Simulation summary

r²SCAN with HSE06 band edges predicts that V_Ge in antifluorite magnesium germanide [Fm-3m, No. 225] (remark: further charges may be stable) has a double donor level (+/2+) above E_v of 0.47 eV, a double donor level (+/2+) below E_c of 0.04 eV, a donor level (0/+) above E_v of 0.50 eV and a donor level (0/+) below E_c of 0.01 eV. r²SCAN with HSE06 band edges predicts that Mg_Ga in Cu₂Ga₂Se₃S [C2, No. 5] (growth conditions most conducive to defect formation) has an energy of formation for net charge 0 with the electron chemical potential at the VBM of 0.91 eV and an energy of formation for net charge -1 with the electron chemical potential at the VBM of 0.96 eV. r²SCAN with HSE06 band edges gives Ca_In in CaIn₂F₈ [C2/m, No. 12] (remark: further charges may be stable) a no. of unpaired electrons for defect charge 0 of 1 and a no. of unpaired electrons for defect charge -1 of 0.00. DFT-r2SCAN predicts that the (V_Si–V_Ge) defect complex in zinc blende Si₀.₅Ge₀.₅ [F-43m, No. 216] (ordered mixed crystal) (remark: v_Ge–v_Si(0) can rearrange into a lower defect; v_Ge–v_Si can rearrange into a lower defect) has a donor level (0/+) above E_v of -0.02 eV and an acceptor level (−/0) above E_v of 0.19 eV.